DFT results

Crystal, Space group, System, Theory, Remark, Result
cubic NH4At, P-43m, -, PET-MAD-S 1.6 (machine-learned potential), -, bulk modulus B 12 GPa
orthorhombic Sc3Se2, Pnma, -, r2SCAN, -, density of states within about 0.4 eV of the Fermi energy 0.577 states/eV per atom
rhombohedral In2Ga5PAs6, R3m, "neutral native As interstitial, 42-site supercell, all Δμ = 0 relative to the elemental phases", r²SCAN+D3(BJ)-ATM, doubtful: it includes the strain energy of another functional's geometry, formation enthalpy 2.95 eV
tetragonal Li2AuSn2, I4_1/amd, "(001) surface plane, 19.6 Å thin film", r2SCAN, -, work function Φ 3.90 eV
PdSeI2, P-1, "(110) surface, 10.7 Å film", r2SCAN, -, EA 5.15 eV
VHf3NbC5, -, "(010) film, thickness ≈ 9 Å, indices referred to the ordered cell, Ti substituted for the outermost Nb", HISS, -, calculated VBM–CBM gap 0.00 eV
Zr3Ag, Pm-3n, "Pd substituting for Ag, 12.5% Pd", PBEsol+DMFT, -, largest screened d-shell local moment in the paramagnetic phase 0.017 Bohr magnetons; maximum short-time (τ = 0) d-shell moment 0.832 Bohr magnetons
triclinic VS2N3Br2, P-1, "neutral missing Br atom (1-fold site), 32 atoms per supercell", rVV10, -, M_tot per cell 1 Bohr magnetons; maximum atom-resolved spin moment 0.610 Bohr magnetons
cubic Hf2Rh, Fd-3m, "Sc substituting for Hf (6-fold site), 1 out of 16", MS-B86bl, -, density of states within about 0.4 eV of the Fermi energy 0.883 states/eV per atom
TaV2Ru, F-43m, -, OFR2, -, density of states within about 0.4 eV of the Fermi energy 0.781 states/eV per atom
cubic Mg4HfSnO8, F-43m, "Sb substituting for Sn, 1 out of 4", PET-OMat-S (machine-learned potential), -, substitution energy E_sub 0.80 eV
monoclinic TaW3Si8, C2/m, -, PBEsol, -, calculated VBM–CBM gap 0.00 eV
hexagonal Ti4SbN2S, P-6m2, "neutral C interstitial defect, 32 atoms per supercell", r2SCAN, -, density of states within about 0.4 eV of the Fermi energy 0.438 states/eV per atom
tetragonal Co4Pt5Zn, P4/mmm, "(110) surface plane, 5.7 Å thin film", HSE06, "doubtful: the cells may be in different spin or electronic states, so their differences needn't come from the stated change", net magnetization 1.11 Bohr magnetons per atom
monoclinic Ca5LaN4, C2/m, "(100) surface plane, 22.7 Å thin film", v2-sregTM, -, density of states within about 0.2 eV of the Fermi energy 0.328 states/eV per atom
tetragonal CaCu2Al2, I4/mmm, "Ge substituting for Al, 1 out of 10", LDA, -, density of states within about 0.4 eV of the Fermi energy 0.461 states/eV per atom
orthorhombic Sn2Ge3C, Imm2, "(100) surface plane, 5.8 Å thin film", PBEsol, -, density of states within about 0.2 eV of the Fermi energy 0.361 states/eV per atom
Zr7TiSi4, Amm2, -, PBEsol, -, formation energy from the elements -0.81 eV atom⁻¹
monoclinic In2Ga4Te5Se, Cm, -, r²SCAN+D3(BJ), -, orientationally averaged effective hole mass (harmonic average) 0.359 m0
triclinic Cd2Hg3Zn2Te7, P1, "Au substituting for Hg (site 3 of 3), 1 out of 6", HSE06, doubtful: it includes the strain energy of another functional's geometry, substitution energy E_sub 1.06 eV
tetragonal Nb2CrRu, P4/mmm, "(110) surface plane, 4.4 Å thin film", WC, doubtful: it includes the strain energy of another functional's geometry, surface energy per unit area 2.80 J m⁻²
RbTlS, P3m1, "(11-20) surface, 4.3 Å film", BLYP+D3, -, calculated lowest direct band-gap energy E_dir 1.847 eV
tetragonal Ru4Al3B2, P4/mmm, "neutral missing B atom, 36 atoms per supercell", rev-vdW-DF2, -, density of states within about 0.4 eV of the Fermi energy 0.413 states/eV per atom
tetragonal Al2SiS, I-42d, "(110) surface plane, 15.7 Å thin film", WC, -, calculated VBM–CBM gap 0.65 eV